Computed values

Q: What does r2SCAN+rVV10 give for initially clean anatase TiO2(101) after adsorption of 2.6 HBr/nm² (1.16 nm² slab cell) (remark: from a provisional projection)?
A: The average Br–Ti ICOHP of added Br bonded to 1 Ti is -3.69 eV and the mean ICOBI per Br–Ti bond, added Br with 1 Ti neighbors is 0.86.